{"formula": "tetragonal Ta2NbRu3", "sg": "P4/mmm, no. 123", "xc": "PET-OMAD-S (machine-learned potential)", "volume per atom [A^3/atom]": 15.6}
{"formula": "Hf2Zr5CN6", "sg": "Cm", "case": "+1.2% biaxial strain in the (001) plane", "xc": "PBE", "mean density of states in a window of roughly ±0.4 eV centred on E_F [states/eV per atom]": 0.293}